DFT results

Calculations on an In atom (bonded to 6 O; to 5 O without the defect; 2.84 Å from the defect) at interstitial H (charge -1; as a hydroxyl; nearest metals Ga at 2.4 Å, Ga at 2.5 Å, Ga at 2.7 Å, In at 2.8 Å and Ga at 2.9 Å) in amorphous form of InGaZnO4 with r2SCAN (remark: not checked against measurements; a learned potential made the glass; it may ionize in a larger cell; metals trap two of the electrons, and in HSE06 such forms are almost never as stable as charge +1; without the cell's charged background, about 0.2 eV higher per unit of positive charge; with the core hole its sign may differ) yield an initial-state In 1s binding energy relative to the average for indium in the defect-free film of -0.17 eV and an In 1s binding energy shift in the initial-state approximation, relative to the same atom without the defect of 0.23 eV.